Computed values

Within GGA-PBEsol, La2YAl3O9 [P4/mmm, no. 123] (remark: doubtful: it includes the strain energy of another functional's geometry) is found to have a formation energy from the elements of -3.41 eV atom⁻¹.